Simulation summary

Calculations on a Bi_Sc center in intermetallic ScAl in Pm3̄m, #221 with r2SCAN meta-GGA (remark: not checked against measurements; may not be converged with the cell's size) yield a solution energy (against bulk Bi and bulk Sc) of 2.51 eV.
Calculations on interstitial K in amorphous Ru₅₀Ti₅₀ (starting positions at the largest voids, after relaxation, mean over sites) with RPBE on r²SCAN geometries (remark: not checked against measurements; a learned potential made the glass; the glass settled further at some sites) yield a solution energy (against bulk K) of 4.27 eV and a solution energy at the easiest hop's saddle (against bulk K) of 5.21 eV.
With r2SCAN meta-GGA, we obtain for an Y_Si center in nickel silicide (Ni₂Si) in Pnma, #62 (remark: not checked against measurements) a solution energy (against bulk Y and bulk Si) of 2.17 eV.
Calculations on N bound to the Ta vacancy in tantalum aluminum carbide (Ta₂AlC) in P6₃/mmc, #194 (N coordinated by 3 Al and 1 Ta, vacancy formation energy included, N referenced to N₂ gas and removed Ta to elemental Ta) with RPBE on rescaled r²SCAN geometries (remark: not checked against measurements; a site further from the vacancy may bind it more) yield a solution energy (without zero-point energy) of 2.72 eV and a solution energy (with zero-point energy from r2SCAN) of 2.76 eV.
Calculations on a Bi_P center in molybdenum phosphide (MoP) in P6̄m2, #187 (Δμi ≤ 0 and vacancy E_f ≥ 0 as the only bounds on the rich limits, no limits from other compounds) with PBEsol on r²SCAN geometries (remark: not checked against measurements) yield a solution energy (Mo-rich, Bi from bulk Bi) of 3.12 eV and a solution energy (P-rich, Bi from bulk Bi) of 4.65 eV.
With RPBE on r²SCAN geometries, we obtain for a W_Ti center in titanium silicide (TiSi₂) in Cmcm, #63 (remark: not checked against measurements) a solution energy (against bulk W and bulk Ti) of 1.77 eV.
With RPBE on r²SCAN geometries, we obtain for a Ru_Mo center in intermetallic Mo₃Al in Pm3̄n, #223 (remark: not checked against measurements) a solution energy (against bulk Ru and bulk Mo) of 0.13 eV.
Calculations on an extra Ag atom in organosilicate glass (SiCOH) with one methyl group to three Si (in the 0 charge state, mean over the most stable site of each cell) with r²SCAN+rVV10 on r²SCAN geometries (remark: not checked against measurements; the glass is a bond-switching model) yield a solution energy (against bulk Ag) of 2.65 eV and a solution energy (against a free Ag atom) of -0.52 eV.
Calculations on an extra Li atom in amorphous Ti42Si8N50 (relaxed from the largest voids, mean over sites) with r2SCAN meta-GGA (remark: not checked against measurements; a learned potential made the glass; the glass settled further at some sites) yield a solution energy (against bulk Li) of -1.03 eV.
Calculations on Ru on Ni's site in Ni3Si in Pm-3m (rich limits set by the pure elements or spontaneous vacancies, ignoring other compounds) with r2SCAN meta-GGA (remark: not checked against measurements) yield a solution energy (Ni-rich, Ru from bulk Ru) of 0.83 eV and a solution energy (Si-rich, Ru from bulk Ru) of 0.25 eV.
With optB86b-vdW on r²SCAN geometries, we obtain for a Ti_Os center in intermetallic OsAl in Pm3̄m, #221 (remark: not checked against measurements) a solution energy (against bulk Ti and bulk Os) of -0.22 eV.
With r2SCAN meta-GGA, we obtain for a Li_Ta center in tantalum nitride (TaN) in P6̄m2, #187 (remark: not checked against measurements; a structure wasn't relaxed in its final electronic state) a solution energy (against bulk Li and bulk Ta) of 2.24 eV.
With PBE0-D3(BJ) on r²SCAN+rVV10 geometries, we obtain for one Ar atom in amorphous La2Si2O7 (at one cell's lowest site, centred 2.89 Å from the nearest atom of the undisturbed glass, closest contact Ar to O 2.99 Å) (remark: not checked against measurements; a learned potential made the glass) a solution energy (from the free gas, negative if bound) of -0.06 eV.
With PBEsol on r²SCAN geometries, we obtain for an interstitial Ni in OSG (SiCOH) (a quarter of bridging linkages CH₂) (total charge +2, EF halfway between the band edges, sample mean over cells with the metal at each cell's lowest-energy site) (remark: not checked against measurements; the glass is a bond-switching model) a solution energy (against bulk Ni) of 6.09 eV and a solution energy (against a free Ni atom) of 0.63 eV.
Calculations on an interstitial Rh impurity in hydrogenated silicon carbonitride dielectric (amorphous SiCN:H, [H] = 21 at.%) (total charge +3, EF halfway between the band edges, sample mean over cells with the metal at each cell's lowest-energy site) with r2SCAN meta-GGA (remark: not checked against measurements; the glass is a bond-switching model; the guest binds to a flaw of the glass in some cells) yield a solution energy (against bulk Rh) of 3.31 eV and a solution energy (against a free Rh atom) of -2.10 eV.
Calculations on one H2O molecule in Hf₂Si₂O₅N₂ glass (lowest-energy solute site in one amorphous cell, centred 2.21 Å from the nearest atom of the solute-free host, minimum solute–host separation r(H–O) = 1.48 Å) with PBE0-D3(BJ) on r²SCAN+rVV10 geometries (remark: not checked against measurements; a learned potential made the glass; for the intact gas, which may also react with the glass) yield a solution energy (from the free gas, negative if bound) of -1.25 eV.